Calculated properties

| compound | space group | case | theory | remark | result |
|---|---|---|---|---|---|
| reaction CH3CH2OH* → CH3CH2O* + H* on Ir(111) precovered with 1.9 hfac per nm² | - | 1.61 nm² cell, hfac: hexafluoroacetylacetonate | rev-vdW-DF2 | not checked against measurements | reaction energy relative to isolated adsorbed species, without coadsorbate interactions 0.53 eV |
| a free-standing (0001) film of 6 cation layers cut from wurtzite (P63mc) GaN | - | 2×2 cell, with 4 × (F⁻ added on the positive face and H⁺ added on the negative face) per 35 Å² cell | r²SCAN+rVV10 | not checked against measurements; the relaxation didn't fully converge | polar displacement in the middle of the film as a fraction of the bulk value, along the bulk displacement direction 111 %; size of the in-plane polar shift between the cation and anion sublattices in the middle of the film 0.000 Å; polar displacement of cations relative to anions at the film center, toward the positive surface 0.709 Å |
| β-Si3N4(0001) functionalized with NH2 at 6.0/nm² and NH at 6.0/nm² | - | band of the N-H stretch of weakly hydrogen-bonded NH bonded to Hf and Si (one mode per cell) at the reacting site after the step N-Hf(NH2)(NMe2)2* + NH3 → N-Hf(NH2)2(NMe2)* + HNMe2 (earlier: Hf(NMe2)4 binds at N-H and loses NMe2 as HNMe2, then NH3 replaces the grafted group's NMe2 with NH2, releasing HNMe2), 1.5 nm² surface cell | rev-vdW-DF2 | such values missed their lab check in r2SCAN+rVV10; the product may have lower forms | vibrational frequency in the harmonic approximation 3433 cm⁻¹ |
| amorphous Ga-Zn oxide (Ga:Zn = 1:5) | - | H atom (neighbours Zn at 1.54 Å (which has 3 O), Zn at 2.02 Å (4 O); nearest O at 2.48 and 2.58 Å) at interstitial H (charge -1; as H on metal; nearest metals Zn at 1.5 Å, Zn at 2.0 Å, Zn at 2.7 Å, Zn at 2.8 Å and Zn at 3.0 Å) | HSE06 on r²SCAN geometries | such values missed their lab check, which had only other elements; a learned potential made the glass; usually not the lowest form at this charge | electric quadrupole coupling constant C_Q of the ²H nucleus 0.082 MHz; asymmetry parameter of the nuclear quadrupole interaction 0.02 |
| orthorhombic platinum silicide (PtSi) | Pnma | unsupported (001) film with a thickness of 1.79 nm, made, 24-atomic-layer slab, Si-terminated on both sides, unrelaxed spacing of 0.66 Å to the subsurface Pt layer | RPBE on rescaled r²SCAN geometries | not checked against measurements | per-atom excess energy E_exc vs. bulk (0 K) 0.135 eV per atom; effective surface energy γ_eff at 0 K (excess energy per nominal area) 1.25 J m-2 |
| hexagonal rhenium (Re) | P6_3/mmc | freestanding NW (wire axis ∥ [0001], D = 0.74 nm), periodic cell containing 13 atoms | DFT (r2SCAN) | magnetic here, unlike the bulk, perhaps spuriously | largest local magnetic moment on any atom 0.26 Bohr magnetons; minimum local magnetic moment (negative if antiparallel to the largest) -0.17 Bohr magnetons; net magnetic moment per 13-atom cell (sum of atomic moments) 1.42 Bohr magnetons |
| gallium zinc oxide (amorphous, 1 Ga per 2 Zn) | - | Zn atom (bonded to 4 O at 1.94 to 2.03 Å), pristine, quenched model 4 | r²SCAN with semicore states | such values missed their lab check; a learned potential made the glass; the sign means little, as η is near 1 | ⁶⁷Zn quadrupolar coupling constant C_Q 15.9 MHz |
| MoF5 adsorbed on Si-terminated Mo3Si(110) precovered with 7.4 Cl per nm² | - | 1.35 nm² cell | rev-vdW-DF2 | this method missed its lab check on clean surfaces; the layer rearranges into a higher form than its reference, and a lower one may exist; it may split as it lands | adsorption energy ΔE_ads (exothermic negative) -1.21 eV |
| NbCl5(NH3)(g) dissociating to NbCl5(g) and NH3(g) | - | - | CCSD(T)//ωB97X-D3(BJ) | not checked against measurements | 0 K bond dissociation energy 1.11 eV |
| polar orthorhombic (Pca21) ZrO2 with La on 9.38% of the cation sites and V on 9.38% of the cation sites | - | σ = 0, single SQS configuration, Zr26La3V3O64 | DFT (LDA) | not checked against measurements; uncertain, as one strain is very soft | K_VRH 159 GPa; modulus of rigidity (Hill average) 74 GPa |
| wurtzite ZnO | P63mc | Cu on Zn's site, charge +1, 2 unpaired electrons | DFT (PBEsol) | its small supercell probably lowers the symmetry; from a small supercell, whose images affect the defect strongly; sensitive to a small gap between the defect's levels | on-site spring constant k_min of copper in the most compliant direction 7.5 eV/Å²; on-site force constant of Cu along the intermediate principal axis 9.3 eV/Å²; largest eigenvalue of the on-site force-constant matrix of Cu 11.5 eV/Å² |
| CuAu-I ordered InGaAs2 | P-4m2 | Be on Ga's site next to interstitial H, In and Ga in alternate (001) planes (the real alloy is mostly random), charge 0, atom: As with 1 H at 1.53 Å, 1 Ga at 2.47 Å and 2 In at 2.64 Å, 1.5 Å from the defect | HSE06 ΔSCF on r²SCAN geometries | such values missed their lab check; one k-point can split like atoms by about 0.3 eV | As 3d XPS chemical shift relative to the defect-free host 0.53 eV |
| reaction Cu(hfac)* → Cu(CF3C(O)CC(CF3)O)* + H* on Al/Cu-terminated η2-CuAl(001) (axes b < c < a) | - | hfac: hexafluoroacetylacetonate | optB88-vdW//rev-vdW-DF2 | this method puts whole depositions too far uphill | reaction energy relative to isolated adsorbed species, without coadsorbate interactions 0.96 eV |
| 4H-silicon carbide | - | substitutional magnesium on the silicon site neighboring interstitial hydrogen, Si site with quasi-cubic stacking, spin magnetic moments of 2 μB in the +1 charge state and 1 μB in the 0 charge state, with the +1 state in a metastable atomic configuration | DD-r²SCAN | - | (+1/0) thermodynamic transition level above the valence band edge 0.36 eV; (+1/0) thermodynamic transition level below the conduction band edge 3.14 eV |
| amorphous indium gallium zinc oxide with an atomic ratio of In:Ga:Zn = 5:1:3 | - | O atom (bonded to 2 In and 1 Ga; 2.55 Å from the defect) at an O vacancy (charge +2; the missing O was bonded to 1 In, 1 Ga and 1 Zn; nearest metals Ga at 1.8 Å, Zn at 2.1 Å, In at 2.4 Å, Zn at 3.3 Å and In at 3.4 Å) | LAK on r²SCAN geometries | such values missed their lab check; a learned potential made the glass | ¹⁷O C_Q 5.08 MHz |
| the gas-phase silylation MoO2I2 + Si2Cl6 → MoO2(SiCl3)I + SiCl3I | - | - | transition-state theory with Eckart tunneling on ωB97M-V//ωB97X-D3(BJ) | not checked against measurements; a lower saddle may exist | log10 rate constant (cm3 molecule-1 s-1, 100 °C, high-P limit) -49.7; log10 rate constant (cm3 molecule-1 s-1, 200 °C, high-P limit) -42.6; log10 rate constant (cm3 molecule-1 s-1, 300 °C, high-P limit) -38.0; log10 rate constant (cm3 molecule-1 s-1, 400 °C, high-P limit) -34.7 |